Task: estimate the HSE12s result for the (100) face of TiTa2NbC4 (I-4m2) (8.8-Å-thick slab) (remark: doubtful: it includes the strain energy of another functional's geometry).
Answer: surface formation energy 1.7 J/m^2

Q: What does GGA-PBEsol give for the (100) surface of In3AsSSe2 (Pmn21) (4.1 Å film)?
A: The surface formation energy is 0.4 J/m^2.

Q: What does TM give for the (110) face of Rh8Pt (I4/mmm) (11.4-Å-thick slab) (remark: doubtful: it includes the strain energy of another functional's geometry)?
A: The surface formation energy is 3.1 J/m^2.

Q: What does HISS give for the (11-20) face of CdSnS2 (P63mc) (9.9-Å-thick slab) (remark: doubtful: it includes the strain energy of another functional's geometry)?
A: The surface formation energy is 0.1 J/m^2.

Task: estimate the DFT-LDA result for the (100) face of ZrTaRu (I4mm) (11.1-Å-thick slab) (remark: doubtful: it includes the strain energy of another functional's geometry).
Answer: surface formation energy 3.1 J/m^2

Task: estimate the r²SCAN result for the (010) face of Cd3Hg2Se2Te3 (Cm) (4.5-Å-thick slab).
Answer: surface formation energy 0.2 J/m^2

Task: estimate the GGA-PBEsol result for the (100) face of TiRh5Zn2 (I4/mmm) (5.9-Å-thick slab).
Answer: surface formation energy 2.4 J/m^2

Task: estimate the DFT-LDA result for the (11-20) face of CoAu3Al6 (P3m1) (8.5-Å-thick slab) (remark: doubtful: it includes the strain energy of another functional's geometry).
Answer: surface formation energy 1.3 J/m^2

Q: What does GGA-PBEsol give for the (11-20) face of YNi4GaAl2 (R-3m) (4.0-Å-thick slab)?
A: The surface formation energy is 1.8 J/m^2.

Task: estimate the r²SCAN+SOC result for the (100) face of TaNbPd (P4/nmm) (4.9-Å-thick slab).
Answer: surface formation energy 2.6 J/m^2

Q: What does HSE give for the (100) face of RbLiZnO2 (C2/m) (14.3-Å-thick slab)?
A: The surface formation energy is 0.5 J/m^2.

Q: What does r²SCAN give for the (110) face of Sc3BiTe2 (I4/mmm) (8.8-Å-thick slab)?
A: The surface formation energy is 0.4 J/m^2.

Q: What does EAM (force field) give for the (10-11) face of nickel (Ni) (R-3m) (10.5-Å-thick slab)?
A: The surface formation energy is 1.5 J/m^2.
Experiment gives Ni (Fm-3m) a mean surface energy of 2.28 J/m².

Q: What does HSE give for the (100) surface of Ta3Pd (Cmmm) (3.4 Å film) (remark: doubtful: it includes the strain energy of another functional's geometry)?
A: The surface formation energy is 2.7 J/m^2.

Task: estimate the PET-OMat-S (machine-learned potential) result for the (100) face of ScRhAu2 (I-4m2) (8.1-Å-thick slab).
Answer: surface formation energy 1.4 J/m^2

Q: What does r²SCAN give for the (101) surface of PdAuIn4 (P4/mmm) (3.7 Å film)?
A: The surface formation energy is 0.7 J/m^2.